Calculated properties

Calculations on tetragonal (P42/nmc) ZrO2:Al with Al at a cation-site fraction of 6.25% and compensating V_O at an O-site fraction of 1.56% (clamped to the polar phase's (111) plane at -2% biaxial strain, in its own lowest orientation, one quasi-random Zr30Al2O63 cell) with r²SCAN+rVV10 (remark: this method missed its lab check) yield an energy relative to the antipolar Pbca film of -23.4 meV per formula unit. With r2SCAN, we obtain for an O atom (bonded to 3 In and 1 Ga at 1.90 to 2.27 Å) in a-InGaZnO4 obtained at a quenching rate of 3 K ps⁻¹ (defect-free, quenched sample 3) (remark: such values missed their lab check; a learned potential made the glass) a C_Q(¹⁷O) of -2.87 MHz and a quadrupolar asymmetry parameter ηQ of 0.57.